Simulation summary

According to HSE06 fit to orders, hexagonal InFeO₃ (transition: Néel) has a paramagnetic Curie temperature θ_p by energy-mapping analysis with HSE06 of -1010 K.

According to r²SCAN, Fe₂₄BP₁₁ in P6̄2m has a maximum local moment m_max of 2.62 Bohr magnetons, a magnetic polarization J of 1.19 T, an absolute DOS spin polarization at E_F of 43 % and a ferromagnetic stabilization energy relative to the lowest competing magnetic order of 7 meV per magnetic atom.

According to r2SCAN+rVV10, Hg₂Cu₂SiSe₅ in C2 has a net magnetization of 0.00 μB/atom.

At the r²SCAN level, NaSiBO4 in P63 shows an E_f of -2.72 eV/atom.